formula & symmetry & system & functional & remark & result \\
\hline
Ru & Fm-3m & Re on Ru's site at the intrinsic stacking fault on (111) & RPBE on rescaled r²SCAN geometries (VASP) & not checked against measurements & segregation energy at the site closest to the fault plane (negative = bound) -0.046 eV \\
SiC & P63mc & Hf on Si's site at the triple Shockley stacking fault (5,3) on (0001), 4H polytype, Zhdanov numbers counted towards the Si face, charge 0 & HSE06 on r²SCAN geometries (VASP) & not checked against measurements & segregation energy E_seg from a cubic site in the bulk to the site nearest the stacking-fault plane (negative values indicate attraction) 0.194 eV; minimum segregation energy over sites near the fault (with respect to the cubic site in the bulk, negative for attraction) 0.013 eV \\